{"compound": "La18Mn8SiSb36", "space_group": "C2", "method": "r²SCAN", "atomic volume [Å³ per atom]": 29.7}
{"compound": "MgRu₃V₂", "space_group": "P-3m1, no. 164", "method": "r²SCAN+rVV10", "remark": "39% if the elements aren't told apart", "relative area of the most exposed facet family in the Wulff construction [%]": 24}
{"compound": "Si₄Y₅(1 0 3) slab", "space_group": "P4₁2₁2, no. 92", "method": "r²SCAN", "surface formation energy [J/m^2]": 1.28}
{"compound": "GeLa₂Pt₃", "space_group": "R-3m, no. 166", "method": "r²SCAN", "modulus of rigidity (G) [GPa]": 50, "Young's modulus (Y) [GPa]": 134}
{"compound": "LuMoO₃", "space_group": "Pnma, no. 62", "method": "r²SCAN+U", "theoretical VBM–CBM gap [eV]": 3.35}
{"compound": "Sc3IrC4", "space_group": "C2/m", "method": "r²SCAN", "γ (most stable face and termination) [J/m^2]": 1.60}
{"compound": "InLa₃O₆", "space_group": "Ia-3, no. 206", "method": "r²SCAN+rVV10", "E_f [eV per atom]": -3.18}
{"compound": "SrPd2Pt3", "space_group": "P6/mmm", "system": "(10-10) surface", "method": "r²SCAN", "E_vac − E_F [eV]": 3.22}
{"compound": "Cr₂O₆U", "space_group": "P-31m, no. 162", "method": "r²SCAN (on a learned potential's structures, which DFT didn't relax again where its forces were small, with any size correction from that potential's own relaxations)", "remark": "here with no correction for the supercell's size", "migration energy for vacancy-mediated O diffusion along the most favorable pathway [eV]": 1.43}
{"compound": "monoclinic aluminium niobate(0 1 0) slab", "space_group": "C2/m, no. 12", "method": "r²SCAN", "surface formation energy [J/m^2]": 1.05}
{"compound": "O₆Sn₅", "space_group": "P2₁/c, no. 14", "method": "G0W0 from r²SCAN (with r²SCAN's spin-orbit coupling added)", "theoretical direct bandgap E_g,dir (G0W0 with SOC) [eV]": 2.73, "theoretical energy of the minimum direct gap above E_g in G₀W₀ with SO coupling [eV]": 0.11}
{"compound": "BiInTe", "space_group": "Pnma, no. 62", "method": "r²SCAN", "atomic volume [Å³ per atom]": 36.2}
{"compound": "Sn8O8(TeO4)(SO4)7", "space_group": "C2", "method": "r²SCANh", "bandgap calculated with spin–orbit coupling (SOC) [eV]": 4.02, "density [g/cm^3]": 4.29, "energy relative to the most stable decomposition products [meV atom⁻¹]": 52}
{"compound": "Ti4CN3", "space_group": "R-3m", "system": "dilute V solute", "method": "GGA-PBEsol", "solution enthalpy ΔH_sol of vanadium [eV]": -0.79, "ΔH_sol(V) at saturation [eV]": 0.39, "change in crystal volume on incorporating a single vanadium impurity [Å^3]": -2.0}
{"compound": "Hf₅Ru₃(1 1 0) slab", "space_group": "P4/mmm, no. 123", "system": "slab: large", "method": "RPBE", "adsorption energy of CO calculated with the RPBE functional [eV]": -2.339}
{"compound": "Si₃Ti₄V(0 0 1) slab", "space_group": "I4/mcm, no. 140", "method": "BEEF-vdW, on RPBE's structures", "energy of adsorption E_ad of hydrogen at the BEEF-vdW level [eV]": -1.03, "energy of adsorption E_ad of sulfur at the BEEF-vdW level [eV]": -3.17, "difference in adsorption energies ΔE_ads(H) − ΔE_ads(S) at the BEEF-vdW level [eV]": 2.14}